Formula, Case, Functional, Remark, Result
S at the Σ27 (115)[1-10] symmetric tilt grain boundary in fcc Cu, one solute atom per 1.00 nm², RPBE, only its sign in r2SCAN was checked against measurements; the fracture surfaces are metastable, "ΔW_sep per solute atom (Rice-Wang), as-cleaved solute site, negative for embrittlement -1.54 eV"
zirconium at the coincidence interface joining Cu(111) to a graphene bilayer, "0.66 nm² per solute atom, 12:13 coincidence of surface unit cells, 16.1° in-plane rotation, strain in graphene of -1.5% and -1.5%", r2SCAN+rVV10, "the same calculation in r2SCAN missed its lab check; an idealized interface, with no sites tried inside the graphene", "per-solute change in Griffith work of fracture with the solute retained on the graphene surface (Rice-Wang theory, negative if embrittling) 4.92 eV; change in the work of separation per area (solute on the graphene fracture surface) 1.20 J/m²"
RuAl(110) / TiN(111) (N-terminated) coincidence interface containing interstitial H, "one solute per 1.64 nm² of interface, lattice-matched at 13:21 surface cells with a 11.3° twist, mismatch strain of 1.7% and -1.2% taken up by TiN", RPBE, "the same calculation in r2SCAN missed its lab check; an idealized interface, with no sites tried inside the TiN", "Rice-Wang change in work of separation per solute atom, solute on the RuAl fracture surface (negative if embrittling) -0.80 eV"
P substituting for Ni at the Σ9 (221)[1-10] symmetric tilt grain boundary in CsCl-type NiAl, area per solute atom of 0.74 nm², DFT (PBEsol), not checked against measurements; the cut leaves faces that lie above the crystal's plain ones, "change in Griffith work of interfacial separation per solute atom (Rice-Wang, negative if embrittling), solute at the energetically preferred site on either fracture surface -1.97 eV"
interstitial fluorine at the coincidence interface joining the (110) face of tetragonal MoSi₂ to the tantalum-terminated (0001) face of TaN in the WC structure, "one solute per 0.71 nm² of interface, lattice-matched at 4:9 surface cells with a 0.1° twist, mismatch strain of 2.8% and 2.5% taken up by TaN", DFT (PBEsol), "the same calculation in r2SCAN missed its lab check; an idealized interface, with no sites tried inside the TaN; the conductor would break within itself first", "Rice-Wang change in work of separation per solute atom, solute on the TaN fracture surface (negative if embrittling) -3.68 eV"
In solute at the Σ9(114)[1-10] STGB in bcc Mo, area per solute atom of 0.84 nm², DFT (PBEsol), only its sign in r2SCAN was checked against measurements, "ΔW_sep per solute atom (Rice-Wang), as-cleaved solute site, negative for embrittlement -1.08 eV"
interstitial O at the coincidence interface of Al3Sc(111) with Si-terminated 3C-SiC(111), "one solute per 1.16 nm² of interface, lattice-matched at 4:13 surface cells with a 13.9° twist, mismatch strain of 4.1% and 4.1% taken up by SiC", r2SCAN meta-GGA, "this method missed its lab check; an idealized interface, with no sites tried inside the SiC; the conductor would break within itself first", "Rice-Wang change in work of separation per solute atom, solute on the Al₃Sc fracture surface (negative if embrittling) -0.10 eV; change in interfacial work of separation ΔW_sep per area, solute on the Al₃Sc side after fracture -0.01 J m⁻²"
fcc Rh Σ11 (113)[1-10] symmetric tilt grain boundary containing Ag solute, area per solute atom of 0.84 nm², DFT (PBEsol), only its sign in r2SCAN was checked against measurements, "change in Griffith work of interfacial separation per solute atom (Rice-Wang, negative if embrittling), solute at the energetically preferred site on either fracture surface -1.08 eV"
"interfacial Cl in the Rh(111)/SiO₂(0001) coincidence interface (crystalline SiO₂, α-quartz structure, O-terminated)", "one solute per 0.81 nm² of interface, lattice-matched at 13:4 surface cells with a 13.9° twist, mismatch strain of -1.5% and -1.5% taken up by SiO₂", DFT (PBEsol), "the same calculation in r2SCAN missed its lab check; an idealized interface, with no sites tried inside the SiO2; a lower, rearranged form isn't counted; the fracture surfaces are metastable; the bare oxygen-rich face may have a lower form", "Rice-Wang change in cleavage work per impurity atom (negative when embrittling), impurity left on the Rh side of the cleaved interface -3.69 eV"
"Si in place of Al at the Al₃Sc(111) / TaN(0001) (WC-type, N-terminated) coincidence interface", "one solute per 0.87 nm² of interface, lattice-matched at 1:4 surface cells with a 0° twist, mismatch strain of -1.6% and -1.6% taken up by TaN", r2SCAN meta-GGA, "this method missed its lab check; an idealized interface, with no sites tried inside the TaN; the conductor would break within itself first; the fracture surfaces are metastable", "Rice-Wang change in work of separation per solute atom, solute on the Al₃Sc fracture surface (negative if embrittling) -0.45 eV; change in interfacial work of separation ΔW_sep per area, solute on the Al₃Sc side after fracture -0.08 J m⁻²"
substitutional Ni on Al sites at the (101)[010] symmetric tilt grain boundary of θ-phase CuAl₂, area per solute atom of 0.92 nm², DFT (PBEsol), not checked against measurements; a lower structure of the clean boundary exists, "ΔW_sep per solute atom (Rice-Wang), as-cleaved solute site, negative for embrittlement 0.83 eV"
RuAl(110) / cubic 3C-SiC(111) (Si-terminated) coincidence interface containing interstitial H, "one solute per 1.64 nm² of interface, lattice-matched at 13:20 surface cells with a 16.1° twist, mismatch strain of 0.8% and -1.3% taken up by SiC", DFT (PBEsol), "the same calculation in r2SCAN missed its lab check; an idealized interface, with no sites tried inside the SiC", "Rice-Wang change in work of separation per solute atom, solute on the RuAl fracture surface (negative if embrittling) -0.37 eV"